DFT results

- the reaction Ir(CH2CH)(C2H4)(acac)* → Ir(CH2CH)(C2H4)* + acac* on Ir(100), acac: acetylacetonate: harmonic transition-state theory on rev-vdW-DF2 (remark: this method missed its lab check on barriers; the saddle has no imaginary mode on a rigid slab; the barrier may be too low, as DFT didn't follow the whole path) log10 k_fwd (s⁻¹) at 200 °C 4.7, log10 k_fwd (s⁻¹) at 300 °C 6.0, log10 k_fwd (s⁻¹) at 400 °C 6.9, log10 of the reverse rate coefficient in s⁻¹ per surface site at 300 °C, for unit coverages of the reacting species 2.3
- reaction Rh(acac)3* → Rh(acac)2* + acac* on Rh(111) precovered with 3.8 CO per nm², 1.57 nm² cell, acac: acetylacetonate: harmonic transition-state theory on r2SCAN+rVV10//rev-vdW-DF2 (remark: the same calculation in rev-vdW-DF2 missed its lab check on clean surfaces' barriers; the energy of spin polarization is rev-vdW-DF2's; DFT didn't follow the whole path; the slab's lower magnetic state isn't used; may be too fast, as any rise to the separated fragments isn't counted) log10 k_fwd (s⁻¹) at 200 °C -0.6, log10 k_fwd (s⁻¹) at 300 °C 1.9, log10 k_fwd (s⁻¹) at 400 °C 3.6
- bond cleavage in CH3OH* to yield CH2OH* and H* on Ru(10-15) with an acetylacetonate adlayer of 1.8 ligands nm⁻², 1.69 nm² cell, acac: acetylacetonate: harmonic transition-state theory on rev-vdW-DF2 (remark: this method missed its lab check on clean surfaces' barriers) log10 k_fwd (s⁻¹) at 200 °C 5.2, log10 k_fwd (s⁻¹) at 300 °C 6.5, log10 k_fwd (s⁻¹) at 400 °C 7.4, log10 of the reverse rate coefficient in s⁻¹ per surface site at 300 °C, for unit coverages of the reacting species 4.8